| Compound | Case | Method | Remark | σ_surf along the 5.18 Å cell vector (tension-positive convention) [N/m] | Surface stress component perpendicular to the 5.18 Å axis (positive in tension) [N/m] | Shear surface stress along the 5.18 Å cell edge (absolute value) [N/m] |
|---|---|---|---|---|---|---|
| M-phase (P21/c) HfO2 (101) film with 12 layers of metal ions and vacuum on both sides | bare | r2SCAN+rVV10 | not checked against measurements | 1.42 | -0.56 | 0.01 |
| a free-standing (100) film of 5 cation layers cut from non-polar orthorhombic (Pbcn) ZrO2 | indexed on a 5.0 × 5.6 × 5.2 Å cell, bare | r2SCAN+rVV10 | not checked against measurements; the Pbcn crystal isn't quite a minimum; it may have no barrier to the lower form; only metastable | -0.44 | 6.54 | 0.00 |
| unsupported (100) nanosheet comprising 8 cationic layers of t-Hf0.5Zr0.5O2 (P42/nmc) | indexed on a 3.6 × 3.6 × 5.2 Å cell, Hf and Zr in alternate planes, with 5 H2O taken up on each face per 37 Å² cell | r2SCAN+rVV10 | not checked against measurements | -1.40 | 2.28 | 0.23 |